Computed values

| Crystal | Space group | Case | Method | Remark | Result |
|---|---|---|---|---|---|
| K₄AgAuBi₂ | C2/m, #12 | -0.5% biaxial strain in the (100) plane | r²SCAN | - | electron effective mass m* 0.28 m_e |
| K₂ZrMoO₆ | P4/mmm, #123 | at 6 GPa | PBE+U | - | mean density of states in a window of roughly ±0.2 eV centred on E_F 0.112 states/eV per atom |
| NbCo2Al | P4/mmm | - | GGA-PBEsol | without LO-TO splitting | highest-frequency Γ mode without LO–TO splitting 331 1/cm |
| La₂CoO₄ | I4/mmm, #139 | +2.4% biaxial strain in the (001) plane, other dimensions held | GGA-PBEsol | - | average nearest-neighbour interatomic distance 2.142 Å; minimum first-shell distance around O 1.928 Å; longest O–neighbour distance in the first coordination sphere 2.337 Å |
| AsI₃ (arsenous iodide) | - | 2D slab, +1% biaxial strain in its plane | PBE+D3(BJ) | - | E_vac − E_CBM 3.99 eV |
| Al₄AsSb₃ | Amm2, #38 | - | r²SCAN | - | calculated bandgap energy 0.84 eV |
| TiAl₂ | Cmmm, #65 | +2.25% uniaxial strain along [001], other dimensions held | GGA-PBE | - | calculated bandgap energy 0.00 eV |
| Ta₂Nb₄C₃ | C2/m, #12 | C2/m order with 44% unlike pairs | DFT-LDA | - | mean density of states in a window of roughly ±0.2 eV centred on E_F 0.382 states/eV per atom; relative energy vs. the C2/m ordering with 50% heteroatomic pairs 0.060 meV atom⁻¹ |
| GaAl₃N₄ | Pm, #6 | -2% biaxial strain in the (010) plane | GGA-PBEsol | without LO-TO splitting | highest-frequency Γ mode without LO–TO splitting 746 1/cm |
| double perovskite Sr₂VMoO₆ | - | - | r²SCAN | not the ground state; doubtful | V/N 11.9 A^3/atom |
| GaSc₃N₄ | P6̄m2, #187 | - | AM05 | - | calculated bandgap energy 1.19 eV |
| AlB₃As₄ | P4̄3m, #215 | - | GGA-PBEsol | - | unit-cell parameter a 5.026 Å; ρ 4.696 g/cm³; average nearest-neighbour interatomic distance 2.156 Å; minimum first-shell distance around Al 2.323 Å; longest Al–neighbour distance in the first coordination sphere 2.323 Å |
| SrBiS₂F | - | 2D slab | WC | - | directionally averaged hole effective mass (harmonic mean) 0.101 m_e |
| Hg2Zn2S3Se | P3m1 | - | GGA-PBEsol | doubtful | cell parameter along the c axis 13.26 Å |
| PdV₂S₄Se₂ | - | 2D slab | GGA-PBE | - | work function 5.60 eV |
| HfZr₂TiO₈ | I4̄2m, #121 | -3% biaxial strain in the (110) plane, other dimensions held | r²SCAN | - | strain energy 27.09 meV atom⁻¹; ⟨σ_∥⟩ (tension positive) -14.16 GPa |
| Mo₄S₄SeTe₃ | P3m1, #156 | +1.5% shear strain between [11-20] and [1-100] | PBE+D3(BJ) | - | strain energy 1.024 meV atom⁻¹; shear stress 1.106 GPa |
| Co3Ni3P2As4 | Cm | +1.6% biaxial strain in the (010) plane | MACE-MPA-0 (machine-learned potential) | - | strain energy 3.297 meV atom⁻¹; ⟨σ_∥⟩ (tension positive) 2.364 GPa |
| Sc₃C₂F | P3̄m1, #164 | - | GW (G0W0 from PBE) | - | calculated bandgap energy 0.81 eV |
| MnFeCo₆ | P4/mmm, #123 | - | MACE-MPA-0 (machine-learned potential) | - | formation energy from the elements 0.02 eV per atom |
| TiWC | P3m1, #156 | at 2.5 GPa | PET-MAD-S 1.6 (machine-learned potential) | - | V/N 12.3 A^3/atom |
| BaCaTi2O6 | Cm | on the lattice of BaSrTi2O6 | HSE | - | calculated bandgap energy 3.63 eV |
| CoAl₂ | Cmmm, #65 | - | GGA-PBE | - | mean density of states in a window of roughly ±0.2 eV centred on E_F 0.421 states/eV per atom; G_H 63.90 GPa; modulus of elasticity (Hill average) 167.7 GPa; ν_H 0.312; longitudinal acoustic velocity (polycrystalline average) 6.933 km/s; polycrystalline transverse sound velocity 3.626 km/s |
| In₂Bi | P6/mmm, #191 | - | GGA-PBE | - | calculated bandgap energy 0.00 eV |